Computed values

r2SCAN+rVV10 predicts that P4/nmm LaSF(001) on Fd-3m Si(100) has an ideal work of separation of 1.02 J m-2, a minimum distance across the interface d_min of 2.29 Å and an interface dipole potential of -0.514 eV.